Crystal; Symmetry; Theory; Atomic volume [Å³/atom]
Sc₈Te; P6̄2m; DFT-PBE; 24.4